Simulation summary

With transition-state theory on r2SCAN+rVV10 (no better than guessing on published processes), we obtain for the initial uptake of triethylaluminium after the inhibitor aniline (100 Pa; a layer with a one-molecule gap in each cell wherever it stays) on clean Ru(0001) vs. amorphous SiO₂ with 4.1 OH/nm² (precursor at 10 Pa) (remark: this method missed its lab check on sticking probabilities; first steps on ideal surfaces, not a film's selectivity; one patch of a glass that a learned potential made; the slab has a lower form; this approach missed its lab check on selectivity; uptake on Ru(0001) may be too high) a log10 of the uptake rate ratio of Ru(0001) to SiO₂ at 150 °C of 0.0, a log10 of the uptake rate ratio of Ru(0001) to SiO₂ at 250 °C of 0.0 and a log10 of the uptake rate ratio of Ru(0001) to SiO₂ at 350 °C of 0.0.